crystal	symmetry	functional	result
ZrTiO4	P21212	r2SCAN	hole effective mass along the a axis 2.0 m_0; hole effective mass along b 3.5 m_0; hole effective mass along the c axis 5.6 m_0
SrRuTeO6	P312	r2SCAN	hole effective mass mh* in the (001) plane 1.7 m_0
C8H13ClN2O4Pd	P21/m	r2SCAN+rVV10	hole effective mass along the a axis 8.4 m_0
BiCrGeO5	P-1	r2SCAN+U	hole effective mass at 10° from [10−1] 4.8 m_0; hole effective mass at 20° from [1−11] 12 m_0; effective hole mass at 21 degrees from the direction perpendicular to the a–c plane 37 m_0
BaGeWO6	P-31c	r2SCAN	hole effective mass mh* in the (001) plane 2.6 m_0; hole effective mass along the c axis 1.6 m_0
CuTi3Sn2(PO4)6	P1	r2SCAN+U	hole mass mh at 7° off the b-axis 22 m_0; hole effective mass at 7° from [10−1] 36 m_0
Na2Cd2TeO6	C2/m	r2SCAN	hole effective mass mh* at 16° from the (100) normal 5.2 m_0; hole effective mass along b 9.1 m_0; effective hole mass along a direction tilted 16° from the c axis 19 m_0
rutile-type CaCl2	-	r2SCAN+rVV10	hole effective mass mh* in the (001) plane 2.1 m_0; hole effective mass along the c axis 2.5 m_0
C19H16ClNO2	P-1	r2SCAN+rVV10	[1−10] hole mass 3.5 m_0; hole effective mass at 14° from [110] 38 m_0
K2InGaF6	R-3	r2SCAN	hole effective mass mh* in the (001) plane 2.8 m_0; hole effective mass along the c axis 3.3 m_0
CdFePa2O8	I-4	r2SCAN	hole effective mass mh* in the (001) plane 3.8 m_0; hole effective mass along the c axis 7.2 m_0
Sr6PN2I3	C2/m	r2SCAN+rVV10	mh* (6° from a) 6.5 m_0; hole effective mass along b 6.8 m_0; hole eff. mass (6° from ab-plane normal) 44 m_0
K2Y2NpO6	C2/m	r2SCAN	hole effective mass along b 12 m_0; mh* (2° from a) 32 m_0
Sr2TmWO6	C2/m	r2SCAN+U	effective hole mass along a direction tilted 3° from the c axis 3.9 m_0; hole effective mass along b 3.9 m_0; hole effective mass mh* at 3° from the (100) normal 40 m_0
BaCr2PaO8	P-1	r2SCAN+U	mh* (3° from a) 2.0 m_0; hole mass mh at 16° off the b-axis 17 m_0; hole eff. mass (3° from ab-plane normal) 25 m_0
SrSiN2	I-42d	r2SCAN	hole effective mass mh* in the (001) plane 1.1 m_0; hole effective mass along the c axis 3.0 m_0